{"formula": "ScZrP", "sg": "Pnma", "xc": "r²SCAN", "bulk modulus K [GPa]": 122}